When an ordered monolayer of the phosphonic acid C18H39O3P (R-PO(OH)2 → RPO3H* + ½ H2, R = octadecyl) on adsorbate-free θ-phase TaN(0001) with Ta as the top layer (coverage 3.36 molecules nm⁻², 1 per surface cell) is calculated with rev-vdW-DF2 (remark: not checked against measurements; the uncoated surface has a lower, rebuilt form; a packing that reacted further is lower, so the layer may not last), the monolayer formation energy per molecule from the uncoated substrate and the vapor (negative values favorable) is -4.35 eV and the SAM formation energy per area vs the unfunctionalized surface and gas-phase precursor (favorable when negative) is -14.6 eV/nm².